{"formula": "fluorite-type plutonium(II) hydride", "case": "W-on-Pu substitution, 1 in 8", "xc": "MACE-MPA-0 (machine-learned potential)", "remark": "not the ground state", "substitution energy [eV]": 2.36}
{"formula": "Cs2ReFBr5", "sg": "I4mm", "case": "(100) face, 3.7 Å film", "xc": "r2SCAN+D3(BJ)", "remark": "not the ground state", "ionization energy [eV]": 5.69}
{"formula": "rock-salt strontium monosulfide", "case": "neutral H interstitial, 32-atom cell", "xc": "GW (G₀W₀@r2SCAN)", "computed gap between filled and empty levels [eV]": 1.923}
{"formula": "La4Co2Sn5", "sg": "C2/m", "xc": "DFT (LDA)", "density of states within about 0.4 eV of the Fermi level [states/eV per atom]": 0.830}